Simulation summary

- copper tungsten sulfide, 2D sheet: r2SCAN meta-GGA ionization potential 5.86 eV
- Sb2Se2Te, sheet, +2.25% biaxial strain in its plane: HSE06+D3(BJ) (remark: doubtful) ionization potential 5.92 eV
- HfPtS₂Se₂, 2D sheet, +0.8% biaxial strain in its plane: r2SCAN meta-GGA (remark: doubtful) ionization potential 6.11 eV
- molybdenum disulfide, 2D sheet, +1.6% uniaxial strain in its plane, at right angles to a shortest lattice vector, other dimensions held: DFT-LDA ionization potential 6.09 eV
- Tl₃Ga₃Se₄Te₂, 2D sheet: DFT (PBE) (remark: doubtful) ionization potential 5.71 eV
- SnGeBi4Te8, sheet, +2% uniaxial strain along a shortest lattice vector, other dimensions held: DFT (PBE) ionization potential 4.16 eV
- lead iodide, 2D sheet: DFT (PBEsol) ionization potential 6.32 eV
- W₂Te₃S, 2D sheet: rVV10 (remark: doubtful) ionization potential 5.19 eV
- aluminum iodide, 2D sheet: HSE06+D3(BJ) ionization potential 6.90 eV
- ZrSSe, 2D sheet: DFT-LDA ionization potential 5.94 eV
- SiSSe, 2D sheet, on the lattice of GeSSe: HSEsol (remark: doubtful) ionization potential 7.04 eV
- germanium selenide, 2D sheet: rev-vdW-DF2 ionization potential 4.67 eV